Computed values

[SCAN] InAlS3 (R-3, rhombohedral), (10-10)-oriented surface, d_slab = 7.3 Å (remark: doubtful: it includes the strain energy of another functional's geometry): surface formation energy = 0.31 J/m2
[rev-vdW-DF2] 1T-titanium diselenide, ultrathin sheet, number of layers: 2 (remark: doubtful): vacuum work function = 5.53 eV